1. orthorhombic Pmc2₁ MgZnO2 with Ce at 2.6×10²¹ cm⁻³ on 12.5% of Zn sites, ordered alloy, periodic array of neutral dopants, at the undoped r2SCAN lattice: r2SCAN (remark: not checked against measurements) mean lattice strain Δa/a on cell relaxation 1.542 %, relaxed-cell strain along a 1.299 %, lattice strain along b if the cell were freed 2.145 %, fractional change in the c lattice constant if the supercell were relaxed 1.181 %, linear lattice strain per unit dopant concentration 5.82 Å3, calculated bandgap shift caused solely by the dopants' lattice strain -0.150 eV
2. 4H-SiC:Cd (P63mc, [Cd] = 3.0×10²¹ cm⁻³, 6.25% of Si sites), periodic array of neutral dopants, site beside 4 C (hexagonal), at the undoped r2SCAN lattice, site symmetry 3m: r2SCAN (remark: not checked against measurements; another form is close in energy, and other methods may prefer it) mean lattice strain Δa/a on cell relaxation 1.003 %, fractional change in the c lattice constant if the supercell were relaxed 1.674 %, lattice strain perpendicular to the c axis upon cell relaxation 0.668 %, linear lattice strain per unit dopant concentration 3.32 Å3, calculated bandgap shift caused solely by the dopants' lattice strain -0.049 eV